{"compound": "Σ19 (331)[1-10] symmetric tilt grain boundary in rock-salt MgO", "method": "r2SCAN", "distance from the center of the largest interstitial hole to the nearest nucleus [Å]": 1.96}
{"compound": "Ar + Os system (two neutral atoms in free space)", "system": "energies in the center-of-mass system, classical scattering by the repulsive branch of the lowest state identified", "method": "scalar-relativistic LDA", "remark": "not checked against measurements", "σMT(E = 100 eV) [Å²]": 4.11, "σMT(E = 300 eV) [Å²]": 2.60, "σMT(E = 1000 eV) [Å²]": 1.43, "σMT(E = 3000 eV) [Å²]": 0.739}
{"compound": "amorphous In-Ga-Zn oxide (In:Ga:Zn = 2:1:2)", "system": "O atom (bonded to 2 In and 1 Zn; 3.55 Å from the defect) at an O vacancy holding one H (charge -1; as H on metal; the missing O was bonded to 3 In and 1 Ga; nearest metals Ga at 1.6 Å, In at 2.2 Å, In at 2.4 Å, In at 2.5 Å and Ga at 3.4 Å)", "method": "LAK on r2SCAN geometries", "remark": "such values missed their lab check; a learned potential made the glass; the structure isn't a minimum in HSE06; it may ionize in a larger cell; metals trap two of the electrons, and in HSE06 such forms are almost never as stable as charge +1", "electric quadrupole coupling constant C_Q of the O-17 nucleus [MHz]": 4.73}
{"compound": "MgCp2 adsorbed on hydroxylated wurtzite ZnO(10-10), with 3.0 terminal OH, 3.0 bridging OH and 3.0 H2O per nm²", "system": "molecular adsorbate, areal density 0.75 nm⁻²", "method": "r2SCAN+rVV10", "remark": "partly dissociated, with a bond stretched by over 18%; the gap nearly closes, so it's sensitive to the cell and method; a bond of the surface opens", "E_def(surface) [eV]": 1.30, "energy cost of distorting the adsorbate from its free geometry to its adsorbed geometry [eV]": 2.44, "adsorbate-surface interaction energy E_int at the adsorbed geometry [eV]": -5.06, "dispersion component of the adsorption energy from the nonlocal correlation functional [eV]": -0.60}
{"compound": "MoO2(acac)2 adsorbed on Mo(110) precovered with 3.4 C2H5 per nm²", "system": "1.75 nm² cell, acac: acetylacetonate", "method": "rev-vdW-DF2", "maximum C-O bond length within the adsorbate [Å]": 1.42, "length of the C–H bond in the adsorbed state [Å]": 1.15}
{"compound": "hydroxylated bixbyite In2O3(111) surface with 3.4 bridging OH/nm²", "system": "gain peak (mostly the O-H stretch of weakly hydrogen-bonded OH bonded to three In; the higher in wavenumber of 2 such) in the infrared difference spectrum (after less before, reacting groups only, field normal to the surface, 20 cm-1 line width) of the step O-H* + HfCl4 → O-HfCl3* + HCl, in-plane cell area of 1.8 nm²", "method": "r2SCAN+rVV10", "remark": "such values missed their lab check in r2SCAN+rVV10; the product may have lower forms", "ν̃_harm [cm^-1]": 3647}
{"compound": "P21/c HfO2 doped with 25% Zr on cation sites, the dopants filling adjacent cation planes in turn perpendicular to the b axis of the polar phase", "system": "relaxed lattice, Hf24Zr8O64 simulation cell", "method": "r2SCAN", "remark": "not checked against measurements", "energy relative to the polar o-phase (Pca2_1) [meV per formula unit]": -58.5}
{"compound": "bare TiN(100) against amorphous HfO2 terminated by 6.7 OH per nm²", "system": "initial uptake of MoO2Cl2 after the inhibitor butylphosphonic acid (100 Pa; a full layer wherever it stays), precursor supplied at 10 Pa", "method": "transition-state theory on rev-vdW-DF2//r2SCAN+rVV10 (no better than guessing on published processes)", "remark": "this method missed its lab check on sticking probabilities; first steps on ideal surfaces, not a film's selectivity; one patch of a glass that a learned potential made; the limits are for a further step that takes 1 s or no time; this approach missed its lab check on selectivity; uptake on HfO2 is rough; uptake on TiN(100) is rough", "lower-bound estimate of the decadic logarithm of the uptake-rate ratio of TiN(100) to HfO2 at 250 °C": -35.5, "lower-bound estimate of the decadic logarithm of the uptake-rate ratio of TiN(100) to HfO2 at 400 °C": -30.9, "lower-bound estimate of the decadic logarithm of the uptake-rate ratio of TiN(100) to HfO2 at 550 °C": -27.9, "upper end of the estimated range of log10 of the TiN(100)-to-HfO2 uptake rate ratio at 250 °C": -22.5, "upper end of the estimated range of log10 of the TiN(100)-to-HfO2 uptake rate ratio at 400 °C": -17.7, "upper end of the estimated range of log10 of the TiN(100)-to-HfO2 uptake rate ratio at 550 °C": -14.7}
{"compound": "gas-phase reaction Nb((CH3)3CN)(N(CH3)2)3 → NbH((CH3)3CN)(N(CH3)2)2 + CH3NCH2", "method": "optB88-vdW//PBE0-D3(BJ)", "remark": "the same calculation in ωB97M-V missed its lab check on main-group barriers; the saddle lies below the separated products", "activation enthalpy at 298 K (one step) [kJ mol⁻¹]": 163.5}
{"compound": "amorphous InGaZnO4", "system": "O atom (bonded to 1 Ga and 2 Zn at 1.81 to 1.97 Å), quenched structure 8, no defects", "method": "r2SCAN", "remark": "such values missed their lab check; a learned potential made the glass", "electric quadrupole coupling constant C_Q of the O-17 nucleus [MHz]": 6.32, "ηQ": 0.30}
{"compound": "hydrogen-passivated silicon (001) surface with 2×1 periodicity", "system": "reaction C (second layer) + Si (top layer) → C (top layer) + Si (second layer) (direct exchange between the top two layers; the two bonded atoms swap places directly, with no adatom or vacancy to help), A = 2.36 nm² per surface cell", "method": "transition-state theory on r2SCAN+rVV10", "remark": "not checked against measurements; a spin crossing wasn't calculated; a structure isn't fully relaxed; its electronic state is in doubt", "base-10 logarithm of the barrier-crossing rate constant in s⁻¹ at 400 °C": -9.1, "base-10 logarithm of the barrier-crossing rate constant in s⁻¹ at 600 °C": -3.8, "base-10 logarithm of the barrier-crossing rate constant in s⁻¹ at 800 °C": -0.6, "base-10 logarithm of the barrier-crossing rate constant in s⁻¹ at 1000 °C": 1.7}
{"compound": "Al", "space_group": "Fm-3m, no. 225", "system": "substitutional Pd on the Al site at the maximum of the generalized stacking fault energy (GSFE) curve for 1/6[11-2] slip on the (111) plane", "method": "r2SCAN", "remark": "not checked against measurements", "ΔE_seg (site adjacent to the fault plane, nearest position, negative = segregation favored) [eV]": -0.001, "ΔE_seg (most favorable site near the fault, negative = segregation favored) [eV]": -0.035, "Δγ per 1% of sites (dilute random solution estimate) [mJ/m²]": 1.0}
{"compound": "OH-terminated amorphous TiO2 (4.1 OH nm⁻²)", "system": "tricarbonyl(trimethylenemethane)ruthenium adsorbed on a full inhibitor layer of butanethiol (bound by BuSH + OH* → C4H9S* + H2O; 2.7 per nm²), less one molecule per cell,, A = 1.46 nm² per cell", "method": "ωB97M-V//r2SCAN+rVV10", "remark": "not checked against measurements; one patch of a glass that a learned potential made", "adsorption energy of the intact molecule, negative when bound [eV]": -0.68}
{"compound": "alpha-quartz SiO2", "space_group": "P3_221, no. 154", "system": "F substitutional on O (F_O), total spin moment of 0 μB in the +1 charge state and 1 μB in the 0 charge state", "method": "HSE06", "remark": "one charge is never the lowest (negative U)", "(+1/0) defect level above the top of the valence band [eV]": 5.48, "(+1/0) defect level below the bottom of the conduction band [eV]": 2.34}
{"compound": "gaseous (2,4-dimethylpentadienyl)(ethylcyclopentadienyl)ruthenium (Ru(EtCp)(dmpd))", "system": "C atom (bonded to H, 2 C and Ru; C-C 1.43 Å, C-Ru 2.22 Å; one of 2 alike), isolated, in vacuum", "method": "r2SCAN on r2SCAN+rVV10 geometries", "Q_Bader of C (ground state) [e]": -0.15, "Bader charge on C in the core-hole state, including the charge of the hole [e]": -1.23}
{"compound": "γ-InSe", "space_group": "R3m", "system": "interstitial Ti, in the growth that favours it most, with chemical potentials relative to the elements of -1.48 eV for Ti", "method": "r2SCAN+rVV10 with HSE06 band edges", "remark": "a lower state may be missing; an unsure finite-size correction; not checked against measurements", "charge-state +3 formation energy (EF at the VB maximum) [eV]": 0.77}
{"compound": "amorphous In-Ga-O with In:Ga = 3:1", "system": "O atom (bonded to 3 In; 2.85 Å from the defect) at interstitial H (charge -1; as H on metal; nearest metals In at 1.8 Å, In at 2.0 Å, Ga at 2.8 Å, In at 3.0 Å and Ga at 3.1 Å)", "method": "HSE06 on r2SCAN geometries", "remark": "such values missed their lab check; a learned potential made the glass; usually not the lowest form at this charge", "electric quadrupole coupling constant C_Q of the O-17 nucleus [MHz]": 2.19}
{"compound": "transition state of the gas-phase ligand metathesis of NbCl5 with AlH(CH3)2 yielding NbHCl4 and Al(CH3)2Cl", "system": "step 2 of 2 on the singlet surface", "method": "ωB97X-D3(BJ)", "Nb–Cl separation for the bond that undergoes scission in the reaction [Å]": 2.65, "Nb-Cl Mayer bond order (bond broken by the reaction)": 0.51, "Al–H separation for the bond that undergoes scission in the reaction [Å]": 1.96, "Al-H Mayer bond order (bond broken by the reaction)": 0.16, "Nb-H internuclear distance for the bond formed in going from reactants to products [Å]": 1.74, "MBO of the Nb–H bond that forms in the reaction": 0.76}
{"compound": "gas-phase protolysis Co(tmeda)Cl2 + HI → Co(tmeda)ClI + HCl", "system": "tmeda: tetramethylethylenediamine", "method": "transition-state theory with Eckart tunneling on PBE0-D3(BJ)//ωB97X-D3(BJ)", "remark": "the same calculation in ωB97M-V missed its lab check on rates", "log₁₀[k∞(100 °C)/(cm³ molec⁻¹ s⁻¹)]": -13.1, "log₁₀[k∞(200 °C)/(cm³ molec⁻¹ s⁻¹)]": -13.3, "log₁₀[k∞(300 °C)/(cm³ molec⁻¹ s⁻¹)]": -13.4, "log₁₀[k∞(400 °C)/(cm³ molec⁻¹ s⁻¹)]": -13.4}
{"compound": "Cu2O", "space_group": "Pn-3m", "system": "Zn on Cu's site, in its lowest form at each charge", "method": "r2SCAN", "remark": "the supercell may bias an open shell's anisotropy; not checked against measurements", "minimum principal component of the elastic dipole tensor for q = 0 (positive = expansive) [eV]": 0.6, "second-largest principal component of the elastic dipole tensor for charge state 0 (positive if the defect expands the lattice) [eV]": 1.3, "largest principal value of the elastic dipole tensor in charge state 0 (positive for lattice expansion) [eV]": 2.4}
{"compound": "zincblende InSb", "space_group": "F-43m, no. 216", "system": "La substitutional on In (La_In)", "method": "DD-RSH-CAM", "shortest La–Sb separation, defect charge 0 [Å]": 3.04, "displacement of La from the lattice site in charge state 0 [Å]": 2.06}
{"compound": "amorphous Hf2Si2O5N2", "system": "reaction Hf-N + H2O → Hf-OH + H-N of one molecule with one Hf-N bond, mean over 3 typical bonds", "method": "PBE0-D3(BJ) on r2SCAN+rVV10 geometries", "remark": "barely checked against measurements; a learned potential made the glass; probably about 0.2 eV too low, to judge by coupled cluster on molecules; the search is unsure in glasses with a metal; many such bonds gave no path; at some sites the attacked bond doesn't fully break; at some sites a higher saddle may lie on the way", "transition state energy ETS (referenced to the free gas and pristine glass) [eV]": 0.80}
{"compound": "amorphous mixed oxide of indium, gallium and zinc in the atomic proportions 2:1:3", "system": "In atom (neighbours O at 2.12, 2.21, 2.22, 2.23, 2.29 and 2.31 Å; nearest metal Zn at 3.06 Å; 3.09 Å from the defect) at interstitial H (charge 0; as H on metal; nearest metals Zn at 1.7 Å, In at 2.0 Å, Zn at 2.8 Å, Zn at 2.9 Å and Zn at 3.0 Å)", "method": "LAK on r2SCAN geometries", "remark": "a learned potential made the glass; the structure isn't a minimum in HSE06; this form is never the stable one in HSE06", "site-projected s spin magnetisation (PAW sphere) [electrons]": -0.002, "p-electron spin moment of the atom within its PAW sphere [electrons]": -0.002, "l = 2 spin population in the atom's PAW augmentation sphere [electrons]": 0.000}
{"compound": "C segregant at the O-terminated Rh(111)/SiO2(0001) coincidence interface (SiO2 as α-quartz)", "system": "lowest-energy interstitial site, 1 solute per 0.81 nm², 13:4 surface-cell coincidence, twist 13.9°, SiO2 strain -1.5% and -1.5%", "method": "r2SCAN", "remark": "not checked against measurements; an idealized interface, with no sites tried inside the SiO2", "solute segregation energy, referenced to an interstitial site in bulk Rh (negative values favour segregation) [eV]": -0.79}